Computed values

- RbO2F2 [C2/m], (010) surface, 8.8 Å film: DFT (PBEsol) mean nearest-neighbor separation 1.807 angstrom, vertical distance between the film's topmost and bottommost nuclei 5.875 angstrom, shortest interatomic distance d_min 1.166 angstrom
- monoclinic BiSb3As4Se4 [Cm]: DFT (LDA) (remark: doubtful: it includes the strain energy of another functional's geometry) formation enthalpy -0.1 eV atom⁻¹
- Ti5In [P-62m]: PBEsol+DMFT largest persistent d-electron local moment in the paramagnet 0.188 Bohr magnetons, largest instantaneous d-electron local moment 1.684 Bohr magnetons
- orthorhombic KCO2H [Cmcm], (100) face, film 11.7 angstroms in thickness: HLE17 electron affinity 3.5 eV
- Zr3Au [P4/mmm], (110) surface, 9.0 Å film: r²SCAN+SOC work function Φ 3.8 eV
- rhombohedral MgAl2HfO6 [R3]: mBJ calculated energy gap 7.4 eV
- trigonal Ti2Mo5CrN8 [P3m1]: AM05 N(E) within ~0.4 eV of E_F 0.530 states/eV per atom, largest local spin magnetic moment μ_spin 0.004 Bohr magnetons
- rhombohedral Li2ReO3 [R-3c]: hybrid DFT (HSE06) N(E) within ~0.4 eV of E_F 0.002 states/eV per atom, largest local spin magnetic moment μ_spin 1.840 Bohr magnetons